Calculated properties

the B2 RuAl (1 1 0) surface (8.4 Å thin film) was studied in LDA, where its density of states within about 0.2 eV of the Fermi level equals 0.871 states/eV per atom.

Within PBE+D3(BJ), a two-dimensional structure of MnSnH$_{3}$ in Cmcm (1 monolayer) is found to have a density of states within about 0.2 eV of the Fermi level of 0.263 states/eV per atom.

Within PBE, the ε-TaN (10$\bar{1}$0) surface in P$\bar{6}$2m (7.5 Å thin film) is found to have a density of states within about 0.2 eV of the Fermi level of 0.372 states/eV per atom.

the epsilon-Ni$_{3}$N (11$\bar{2}$0) surface (6.9 Å thin film) was studied in PBE (remark: doubtful), where its density of states within about 0.2 eV of the Fermi level equals 0.759 states/eV per atom.

the WMo$_{2}$ (0 0 1) surface in Fmmm (20.0 Å thin film) was studied in optB86b-vdW, where its density of states within about 0.2 eV of the Fermi level equals 0.729 states/eV per atom.

Within PBEsol, the W$_{2}$Mo (0 0 1) surface in I4/mmm (4.7 Å thin film) is found to have a density of states within about 0.2 eV of the Fermi level of 2.025 states/eV per atom.

Within AM05, the HfNb$_{3}$Ti$_{2}$C$_{6}$ (1 0 0) surface in C2/m (6.6 Å thin film) is found to have a density of states within about 0.2 eV of the Fermi level of 0.240 states/eV per atom.

Within PBE, the Ta$_{2}$Si (1 0 1) surface in I4/mcm (9.8 Å thin film) is found to have a density of states within about 0.2 eV of the Fermi level of 0.854 states/eV per atom.